Simulation summary

When AlAs2Ge2LiSi7 (R3m) is calculated with DFT (r2SCAN), the magnetic moment is 0.0 μB per atom.
When Ge2Ir2Y (P4/nmm) is calculated with DFT (r2SCAN), the magnetic moment is 0.0 μB per atom.
We ran DFT (r2SCAN) on Co3Te4Zn (P-43m) and found that its magnetic moment is 0.0 μB per atom.
We ran DFT (r2SCAN) on Ni4GeSi7 (P-43m) and found that its magnetic moment is 0.0 μB per atom.